DFT results

* Sr2Ag3Zn2 (C2/m, #12): DFT (r2SCAN) resistivity times mean free path along worst axis 21.2 ×10⁻¹⁶ Ω m²
* ThP7 (P212121, #19): DFT (r2SCAN) resistivity times mean free path along worst axis 247 ×10⁻¹⁶ Ω m²
* Ca6RhAg5 (Cmmm): DFT (r2SCAN) resistivity times mean free path along worst axis 13.7 ×10⁻¹⁶ Ω m²
* Sc3ZnGa3 (C2/m, #12): DFT (r2SCAN) resistivity times mean free path along worst axis 34.0 ×10⁻¹⁶ Ω m², spin polarisation of current 22 %
* NiAuZn (P21/m): DFT (r2SCAN) resistivity times mean free path along worst axis 11.9 ×10⁻¹⁶ Ω m²
* Y2W3Si4 (P21/c, #14): DFT (r2SCAN) resistivity times mean free path along worst axis 67.2 ×10⁻¹⁶ Ω m²
* Cu2Au6Ge (C2/m, #12): DFT (r2SCAN) resistivity times mean free path along worst axis 15.1 ×10⁻¹⁶ Ω m²
* MnNi2Ga2 (P-3m1, #164): DFT (r2SCAN) resistivity times mean free path along worst axis 10.7 ×10⁻¹⁶ Ω m², spin polarisation of current 34 %
* HfTiPdCu (P4mm, #99): DFT (r2SCAN) resistivity times mean free path along worst axis 14.3 ×10⁻¹⁶ Ω m²
* Sr4CaY3Te8 (R-3m, #166): r2SCAN+rVV10 resistivity times mean free path along worst axis 33.5 ×10⁻¹⁶ Ω m²
* CaAgAu2Zn4 (R-3m, #166): DFT (r2SCAN) resistivity times mean free path along worst axis 23.4 ×10⁻¹⁶ Ω m²
* BaSrCu2As4 (Amm2): DFT (r2SCAN) resistivity times mean free path along worst axis 199 ×10⁻¹⁶ Ω m²